Relaxed structures from a DFT study of these cases:
- bis(ethylcyclopentadienyl)ruthenium adsorbed on a full inhibitor layer of imidazole (bound by imidazole → C3H3N2* + ½ H2; 6.1 per nm²) on bare Cu(111)
- the reaction Ru(EtCp)2 → Ru(EtCp)* + EtCp* (Ru(EtCp)2 = bis(ethylcyclopentadienyl)ruthenium) at a full inhibitor layer of imidazole (bound by imidazole → C3H3N2* + ½ H2; 6.1 per nm²) on bare Cu(111)
- the reaction [C3H2N2]H* + Ru(EtCp)2 → [C3H2N2]Ru(EtCp)* + EtCpH (Ru(EtCp)2 = bis(ethylcyclopentadienyl)ruthenium) at a full inhibitor layer of imidazole (bound by imidazole → C3H3N2* + ½ H2; 6.1 per nm²) on bare Cu(111)
- bis(ethylcyclopentadienyl)ruthenium adsorbed on a full inhibitor layer of imidazole (bound by imidazole → C3H3N2* + ½ H2; 6.1 per nm²), less one molecule per cell, on bare Cu(111)
- the reaction Ru(EtCp)2 → C14H17Ru* + H* (by C-H scission; Ru(EtCp)2 = bis(ethylcyclopentadienyl)ruthenium) at a full inhibitor layer of imidazole (bound by imidazole → C3H3N2* + ½ H2; 6.1 per nm²), less one molecule per cell, on bare Cu(111)
- the reaction [C3H2N2]H* + Ru(EtCp)2 → [C3H2N2]Ru(EtCp)* + EtCpH (Ru(EtCp)2 = bis(ethylcyclopentadienyl)ruthenium) at a full inhibitor layer of imidazole (bound by imidazole → C3H3N2* + ½ H2; 6.1 per nm²), less one molecule per cell, on bare Cu(111)
- the reaction Ru(EtCp)2 → Ru(EtCp)* + EtCp* (Ru(EtCp)2 = bis(ethylcyclopentadienyl)ruthenium) at a full inhibitor layer of imidazole (bound by imidazole → C3H3N2* + ½ H2; 6.1 per nm²), less one molecule per cell, on bare Cu(111)

They can include metastable forms and reference structures, such as a clean host or a free molecule. Learned potentials proposed many of the starting structures, and made any amorphous part.

A slab (C38Cu108H42N16Ru), relaxed in r2SCAN+rVV10 with the first 54 atoms held:
205
Lattice="13.0813 0 0 -6.5407 11.3288 0 0 0 30" pbc="T T F"
Cu 2.907 0 6
Cu 7.267 0 6
Cu 11.628 0 6
Cu 0.727 1.259 6
Cu 5.087 1.259 6
Cu 9.448 1.259 6
Cu -1.454 2.518 6
Cu 2.907 2.518 6
Cu 7.267 2.518 6
Cu 0.727 3.776 6
Cu 5.087 3.776 6
Cu 9.448 3.776 6
Cu -1.454 5.035 6
Cu 2.907 5.035 6
Cu 7.267 5.035 6
Cu -3.634 6.294 6
Cu 0.727 6.294 6
Cu 5.087 6.294 6
Cu -1.454 7.553 6
Cu 2.907 7.553 6
Cu 7.267 7.553 6
Cu -3.634 8.811 6
Cu 0.727 8.811 6
Cu 5.087 8.811 6
Cu -5.814 10.07 6
Cu -1.453 10.07 6
Cu 2.907 10.07 6
Cu 1.454 0 8.056
Cu 5.814 0 8.056
Cu 10.174 0 8.056
Cu -0.727 1.259 8.056
Cu 3.634 1.259 8.056
Cu 7.994 1.259 8.056
Cu 1.454 2.518 8.056
Cu 5.814 2.518 8.056
Cu 10.174 2.518 8.056
Cu -0.727 3.776 8.056
Cu 3.634 3.776 8.056
Cu 7.994 3.776 8.056
Cu -2.907 5.035 8.056
Cu 1.454 5.035 8.056
Cu 5.814 5.035 8.056
Cu -0.727 6.294 8.056
Cu 3.634 6.294 8.056
Cu 7.994 6.294 8.056
Cu -2.907 7.553 8.056
Cu 1.454 7.553 8.056
Cu 5.814 7.553 8.056
Cu -5.087 8.811 8.056
Cu -0.727 8.811 8.056
Cu 3.634 8.811 8.056
Cu -2.907 10.07 8.056
Cu 1.454 10.07 8.056
Cu 5.814 10.07 8.056
Cu 10.885 3.774 10.048
Cu 6.519 6.275 10.043
Cu 2.197 1.241 10.085
Cu 10.879 1.24 10.124
Cu -0.035 2.506 10.071
Cu 4.378 2.478 10.145
Cu 8.711 2.49 10.132
Cu 2.198 3.788 10.1
Cu 6.539 3.776 10.108
Cu -0.011 5.023 10.052
Cu 4.348 4.993 10.111
Cu 8.719 5.013 10.149
Cu -2.201 6.306 10.138
Cu 2.183 6.286 10.076
Cu 8.71 7.513 10.076
Cu -0.014 7.569 10.1
Cu 4.35 7.571 10.143
Cu -2.175 8.798 10.148
Cu 2.173 8.767 10.083
Cu 6.541 8.807 10.146
Cu -4.365 10.071 10.085
Cu 4.351 10.058 10.127
Cu -6.535 11.318 10.05
Cu 2.157 11.307 10.139
Cu 4.384 0.013 10.161
Cu 6.523 1.259 10.155
Cu -0.022 10.061 10.153
Cu 0.7 6.25 12.028
Cu -3.756 8.714 12.038
Cu 11.687 0.02 12.098
Cu 2.865 0.085 12.135
Cu 0.733 1.318 12.051
Cu -1.402 2.566 12.128
Cu 2.862 2.554 12.12
Cu 7.317 2.594 12.132
Cu 0.742 3.777 12.08
Cu 9.537 3.775 12.139
Cu -1.386 5.014 12.071
Cu 7.217 5.054 12.149
Cu 5.06 6.226 12.063
Cu 7.193 7.477 12.093
Cu 2.934 9.922 12.116
Cu 7.122 0.101 12.169
Cu 9.424 1.094 12.197
Cu 5.035 3.766 12.177
Cu -3.509 6.251 12.231
Cu 2.875 7.42 12.233
Cu 0.766 8.753 12.162
Cu -5.807 10.129 12.173
Cu -1.502 10.108 12.206
Cu 2.882 5.026 12.271
Cu -1.386 7.538 12.267
Cu 5.059 8.689 12.26
Cu 4.96 1.352 12.568
C 10.443 2.93 13.723
C 7.483 6.328 13.732
C -3.754 9.555 13.735
C 1.83 9.669 13.747
C 5.966 10.626 13.758
N 6.713 2.838 13.946
N -2.732 10.45 13.869
N 0.992 10.723 13.946
N 9.914 1.714 14.038
C 2.933 6.192 13.969
N 8.797 6.284 14.085
N 5.457 9.424 14.132
C -1.116 7.206 14.172
C 5.556 2.188 14.304
H 0.903 5.881 14.562
N 4.027 6.396 14.748
H 0.885 3.004 14.757
N 1.867 6.061 14.837
H 5.711 6.475 14.836
H 0.039 0.939 14.924
H 2.234 1.854 14.907
N 10.872 3.502 14.884
H -1.762 4.446 14.883
N -1.084 6.037 14.854
N 6.757 6.474 14.873
H -0.936 9.184 14.872
N -4.387 9.499 14.929
N 6.217 11.325 14.908
H 8.194 3.961 15.012
N 2.166 9.217 14.993
C 7.272 3.406 15.053
N -0.964 8.2 15.098
H 7.891 8.916 15.12
H 2.789 8.442 15.167
C -2.766 10.945 15.156
H 2.48 3.546 15.275
C 0.816 10.914 15.279
C 10.021 1.542 15.383
C 1.761 2.73 15.36
C 8.875 6.398 15.438
H 4.473 0.377 15.464
C 5.398 9.389 15.497
H 6.748 0.39 15.65
N 5.39 2.341 15.673
C -3.795 10.355 15.824
H 9.671 0.655 15.882
C 10.619 2.658 15.923
C 7.598 6.511 15.942
H -3.27 6.413 15.97
H 5.021 8.539 16.04
C 1.553 9.97 15.953
C 5.866 10.579 15.995
C 6.456 3.115 16.103
C 2.28 6.167 16.126
C 3.632 6.376 16.055
C -0.935 6.331 16.194
C -0.855 7.681 16.361
C 1.391 2.461 16.815
H -4.147 10.483 16.831
H 0.821 1.527 16.896
H 10.858 2.906 16.945
H -0.901 5.556 16.947
H 4.335 6.481 16.869
H 1.608 6.078 16.96
H 7.248 6.598 16.958
H 1.678 9.794 17.009
H 5.953 10.942 17.005
H 6.57 3.385 17.141
H 0.712 3.255 17.167
H -0.718 8.298 17.233
H -1.173 10.411 17.189
H 3.663 4.248 17.352
H 7.159 1.107 17.489
Ru 4.498 1.503 17.569
C 2.558 2.403 17.745
H -3.056 8.815 17.885
C -0.975 10.944 18.114
C 3.278 3.673 18.196
C 6.621 0.593 18.273
C 2.749 1.408 18.765
H 2.628 4.348 18.792
H 2.149 0.518 18.896
C 4.381 2.999 18.974
C -3.248 8.898 18.956
H -3.928 9.737 19.115
H -3.76 7.985 19.27
H 5.255 3.511 19.359
C -1.136 10.295 19.412
C 3.876 1.776 19.549
C 6.998 0.592 19.617
H -1.334 8.187 19.573
C -1.954 9.082 19.737
H 7.742 1.239 20.063
H 4.325 1.209 20.348
C -0.28 10.917 20.301
H -2.166 9.082 20.811
H -0.2 10.687 21.356

A slab (C38Cu108H42N16Ru, net moment 1 μB), relaxed in r2SCAN+rVV10 with the first 54 atoms held:
205
Lattice="13.0813 0 0 -6.5407 11.3288 0 0 0 30" pbc="T T F"
Cu 2.907 0 6
Cu 7.267 0 6
Cu 11.628 0 6
Cu 0.727 1.259 6
Cu 5.087 1.259 6
Cu 9.448 1.259 6
Cu -1.454 2.518 6
Cu 2.907 2.518 6
Cu 7.267 2.518 6
Cu 0.727 3.776 6
Cu 5.087 3.776 6
Cu 9.448 3.776 6
Cu -1.454 5.035 6
Cu 2.907 5.035 6
Cu 7.267 5.035 6
Cu -3.634 6.294 6
Cu 0.727 6.294 6
Cu 5.087 6.294 6
Cu -1.454 7.553 6
Cu 2.907 7.553 6
Cu 7.267 7.553 6
Cu -3.634 8.811 6
Cu 0.727 8.811 6
Cu 5.087 8.811 6
Cu -5.814 10.07 6
Cu -1.453 10.07 6
Cu 2.907 10.07 6
Cu 1.454 0 8.056
Cu 5.814 0 8.056
Cu 10.174 0 8.056
Cu -0.727 1.259 8.056
Cu 3.634 1.259 8.056
Cu 7.994 1.259 8.056
Cu 1.454 2.518 8.056
Cu 5.814 2.518 8.056
Cu 10.174 2.518 8.056
Cu -0.727 3.776 8.056
Cu 3.634 3.776 8.056
Cu 7.994 3.776 8.056
Cu -2.907 5.035 8.056
Cu 1.454 5.035 8.056
Cu 5.814 5.035 8.056
Cu -0.727 6.294 8.056
Cu 3.634 6.294 8.056
Cu 7.994 6.294 8.056
Cu -2.907 7.553 8.056
Cu 1.454 7.553 8.056
Cu 5.814 7.553 8.056
Cu -5.087 8.811 8.056
Cu -0.727 8.811 8.056
Cu 3.634 8.811 8.056
Cu -2.907 10.07 8.056
Cu 1.454 10.07 8.056
Cu 5.814 10.07 8.056
Cu 10.885 3.774 10.049
Cu 6.518 6.275 10.045
Cu 2.198 1.243 10.086
Cu 10.879 1.239 10.124
Cu 6.522 1.259 10.149
Cu -0.036 2.506 10.071
Cu 4.379 2.485 10.142
Cu 8.711 2.489 10.13
Cu 2.198 3.789 10.099
Cu 6.537 3.777 10.11
Cu -0.011 5.025 10.052
Cu 4.351 4.992 10.12
Cu 8.718 5.011 10.15
Cu -2.201 6.304 10.137
Cu 2.184 6.287 10.075
Cu 8.708 7.511 10.073
Cu -0.014 7.57 10.099
Cu 4.351 7.572 10.145
Cu -2.177 8.797 10.145
Cu 2.172 8.768 10.086
Cu 6.54 8.808 10.148
Cu -4.365 10.072 10.085
Cu 4.35 10.058 10.129
Cu -6.535 11.316 10.052
Cu 2.156 11.306 10.138
Cu 4.382 0.015 10.163
Cu -0.025 10.06 10.151
Cu 0.732 1.319 12.047
Cu 0.701 6.252 12.029
Cu -3.755 8.709 12.033
Cu 11.689 0.023 12.097
Cu 2.859 0.086 12.14
Cu -1.403 2.566 12.13
Cu 2.864 2.557 12.118
Cu 7.324 2.59 12.127
Cu 0.743 3.779 12.077
Cu 9.537 3.773 12.14
Cu -1.385 5.014 12.074
Cu 5.061 6.23 12.07
Cu 7.193 7.477 12.093
Cu 2.934 9.924 12.121
Cu 7.115 0.097 12.161
Cu 9.419 1.092 12.196
Cu 5.039 3.766 12.205
Cu 7.218 5.054 12.152
Cu -3.508 6.246 12.229
Cu 2.873 7.427 12.233
Cu 0.761 8.755 12.162
Cu -5.802 10.127 12.183
Cu -1.514 10.1 12.208
Cu 2.883 5.031 12.264
Cu -1.388 7.537 12.262
Cu 5.061 8.696 12.268
Cu 4.956 1.337 12.51
C 10.446 2.918 13.723
C 7.489 6.342 13.733
C -3.782 9.558 13.726
C 1.827 9.675 13.751
C 5.972 10.642 13.76
N 6.653 2.871 13.911
N -2.759 10.453 13.867
N 0.976 10.72 13.934
N 9.893 1.713 14.037
C 2.941 6.206 13.96
N 8.803 6.273 14.082
N 5.451 9.446 14.136
C 5.487 2.205 14.24
C -1.115 7.195 14.164
H 0.944 3.087 14.611
H 0.915 5.892 14.565
N 4.042 6.399 14.731
N -1.068 6.021 14.835
N 1.882 6.069 14.834
H 5.723 6.493 14.839
N 12.775 0.011 14.908
H 0.076 0.947 14.926
H 2.184 1.843 14.915
N 10.863 3.492 14.886
H -1.761 4.429 14.885
N 6.768 6.488 14.877
H -0.963 9.169 14.884
N -4.391 9.465 14.93
C 7.175 3.426 15.04
H 8.098 3.981 15.037
N 2.148 9.23 15.004
N -0.976 8.183 15.099
H 7.893 8.875 15.119
H 2.566 3.528 15.163
H 2.771 8.457 15.191
C -2.766 10.907 15.17
C 1.769 2.79 15.274
C 0.775 10.914 15.263
C 9.973 1.55 15.385
C 8.886 6.372 15.436
H 4.482 0.325 15.494
C 5.397 9.412 15.501
H 6.691 0.383 15.623
N 5.281 2.339 15.597
C -3.779 10.29 15.84
H 9.597 0.674 15.886
C 10.577 2.662 15.927
C 7.612 6.5 15.944
H -3.259 6.367 15.966
C 3.658 6.365 16.041
H 5.014 8.567 16.047
C 1.511 9.979 15.951
C 5.881 10.598 15.996
C 6.325 3.114 16.062
C 2.306 6.161 16.12
C -0.924 6.305 16.178
C -0.861 7.654 16.358
C 1.316 2.672 16.724
H 0.616 1.833 16.832
H -0.88 5.524 16.924
H 4.368 6.459 16.85
H -4.103 10.381 16.861
H 10.8 2.913 16.951
H 0.738 3.57 16.994
H 1.642 6.061 16.96
H 7.266 6.579 16.962
H 1.618 9.807 17.009
H 5.982 10.96 17.006
H 6.408 3.367 17.108
H -0.735 8.266 17.235
H -1.177 10.346 17.196
H 7.039 1.14 17.399
H 3.662 4.299 17.51
Ru 4.346 1.477 17.597
C 2.431 2.505 17.707
H -3.008 8.762 18.01
C -0.954 10.892 18.104
C 6.468 0.694 18.2
C 3.187 3.7 18.288
H 1.84 0.581 18.694
C 2.507 1.434 18.657
H 2.544 4.377 18.889
C 4.2 2.911 19.082
C -3.174 8.898 19.08
H -3.837 9.757 19.21
C -1.093 10.341 19.42
C 3.602 1.68 19.536
H -3.688 8.009 19.452
C 6.82 0.827 19.57
H 5.068 3.348 19.559
H -1.229 8.227 19.673
C -1.858 9.118 19.82
H 7.457 1.601 19.979
H 3.953 1.052 20.339
C -0.336 11.132 20.297
H -2.045 9.158 20.898
H -0.29 10.996 21.37

A slab (C31Cu108H32N16Ru), relaxed in r2SCAN+rVV10 with the first 54 atoms held:
188
Lattice="13.0813 0 0 -6.5407 11.3288 0 0 0 30" pbc="T T F"
Cu 2.907 0 6
Cu 7.267 0 6
Cu 11.628 0 6
Cu 0.727 1.259 6
Cu 5.087 1.259 6
Cu 9.448 1.259 6
Cu -1.454 2.518 6
Cu 2.907 2.518 6
Cu 7.267 2.518 6
Cu 0.727 3.776 6
Cu 5.087 3.776 6
Cu 9.448 3.776 6
Cu -1.454 5.035 6
Cu 2.907 5.035 6
Cu 7.267 5.035 6
Cu -3.634 6.294 6
Cu 0.727 6.294 6
Cu 5.087 6.294 6
Cu -1.454 7.553 6
Cu 2.907 7.553 6
Cu 7.267 7.553 6
Cu -3.634 8.811 6
Cu 0.727 8.811 6
Cu 5.087 8.811 6
Cu -5.814 10.07 6
Cu -1.453 10.07 6
Cu 2.907 10.07 6
Cu 1.454 0 8.056
Cu 5.814 0 8.056
Cu 10.174 0 8.056
Cu -0.727 1.259 8.056
Cu 3.634 1.259 8.056
Cu 7.994 1.259 8.056
Cu 1.454 2.518 8.056
Cu 5.814 2.518 8.056
Cu 10.174 2.518 8.056
Cu -0.727 3.776 8.056
Cu 3.634 3.776 8.056
Cu 7.994 3.776 8.056
Cu -2.907 5.035 8.056
Cu 1.454 5.035 8.056
Cu 5.814 5.035 8.056
Cu -0.727 6.294 8.056
Cu 3.634 6.294 8.056
Cu 7.994 6.294 8.056
Cu -2.907 7.553 8.056
Cu 1.454 7.553 8.056
Cu 5.814 7.553 8.056
Cu -5.087 8.811 8.056
Cu -0.727 8.811 8.056
Cu 3.634 8.811 8.056
Cu -2.907 10.07 8.056
Cu 1.454 10.07 8.056
Cu 5.814 10.07 8.056
Cu 10.892 3.768 10.036
Cu 0.005 5.013 10.048
Cu 6.519 6.273 10.041
Cu 13.056 0.001 10.113
Cu 2.178 1.245 10.138
Cu 6.528 1.255 10.119
Cu -0.033 2.49 10.105
Cu 4.327 2.5 10.052
Cu 8.698 2.494 10.146
Cu 2.205 3.772 10.144
Cu 6.534 3.763 10.109
Cu 4.337 5.01 10.09
Cu 8.723 5.025 10.114
Cu -2.186 6.308 10.124
Cu 2.183 6.29 10.072
Cu 8.715 7.522 10.085
Cu -0.002 7.576 10.114
Cu 4.349 7.568 10.126
Cu -2.173 8.785 10.149
Cu 2.189 8.781 10.115
Cu 6.539 8.784 10.114
Cu -4.365 10.07 10.07
Cu 4.348 10.054 10.146
Cu -2.196 11.307 10.106
Cu 10.873 1.24 10.151
Cu -0.014 10.063 10.152
Cu 2.174 11.313 10.167
Cu -1.377 5.023 12.04
Cu 0.713 6.249 12.026
Cu 5.07 6.216 12.048
Cu 4.955 1.287 12.081
Cu 0.735 3.766 12.089
Cu 4.965 3.761 12.091
Cu 9.52 3.825 12.085
Cu 7.226 5.036 12.108
Cu 7.226 7.452 12.11
Cu -3.742 8.741 12.063
Cu 7.248 10.059 12.077
Cu 2.806 0.048 12.203
Cu 11.612 0.02 12.192
Cu 7.152 0.117 12.158
Cu 0.708 1.273 12.189
Cu -1.434 2.579 12.152
Cu 7.318 2.608 12.206
Cu -3.475 6.294 12.195
Cu 2.925 7.421 12.23
Cu 5.125 8.676 12.208
Cu 0.815 8.76 12.196
Cu 2.936 9.968 12.208
Cu -1.471 10.105 12.172
Cu 9.384 1.196 12.25
Cu 2.817 2.508 12.301
Cu 2.85 5.034 12.271
Cu -1.347 7.553 12.291
C 5.089 2.397 13.679
C 10.484 3.056 13.728
C 7.547 6.164 13.718
C -3.681 9.639 13.735
C 1.694 9.737 13.811
N -2.59 10.44 13.864
N 6.372 2.824 13.95
C 3.013 6.143 13.986
N 8.858 6.307 14.049
C 4.988 10.583 13.963
N 0.906 10.828 14.01
N 9.659 2.046 14.123
N 5.385 9.293 14.116
C -1.086 7.318 14.216
H -0.423 1.79 14.429
H 0.978 4.073 14.592
H 0.977 6.329 14.603
N 4.335 2.453 14.812
N 10.799 3.793 14.831
H -1.705 4.673 14.801
N 4.129 6.068 14.751
H 5.787 6.067 14.832
H -1.085 9.314 14.849
N -0.969 6.175 14.933
N 6.828 6.185 14.869
N 1.96 6.298 14.865
N -4.425 9.748 14.864
H -5.342 9.335 14.968
Ru 2.438 1.567 15.103
N -1.025 8.342 15.118
N 2.069 9.311 15.055
C -2.691 11.128 15.09
C 0.288 2.032 15.203
H 2.693 8.539 15.233
N 4.685 11.043 15.204
C 1.048 3.245 15.279
C 6.405 3.166 15.264
C 0.797 11.064 15.348
H 10.862 0.64 15.387
C 8.942 6.434 15.4
C 9.467 2.178 15.472
C 5.345 8.98 15.454
H 4.734 0.186 15.569
H 6.789 0.58 15.736
H 7.29 3.563 15.734
C -3.877 10.71 15.71
C 5.154 2.93 15.796
H 5.623 8.015 15.828
C 10.184 3.264 15.918
C 7.674 6.348 15.925
H -3.207 6.587 15.916
H 8.832 1.514 16.032
C 1.531 10.117 16.016
C 3.764 6.177 16.06
C 4.907 10.072 16.146
C 2.407 6.326 16.152
C 0.633 1.23 16.311
C -0.868 6.51 16.267
C 1.88 3.151 16.437
C -0.904 7.869 16.397
H 0.226 0.257 16.535
H 2.598 3.898 16.739
H 4.808 3.081 16.804
H -4.093 10.67 16.766
H 10.28 3.69 16.904
H 4.488 6.133 16.862
H 7.331 6.384 16.947
H -0.778 5.755 17.034
H 1.738 6.429 16.989
C 1.631 1.908 17.1
H 1.711 9.958 17.066
H 4.733 10.233 17.197
H -0.855 8.521 17.252
H 4.204 1.272 18.09
C 2.081 1.468 18.459
H 1.891 0.395 18.564
C 3.534 1.765 18.798
H 3.738 2.838 18.759
H 1.431 1.948 19.203
H 3.777 1.42 19.804
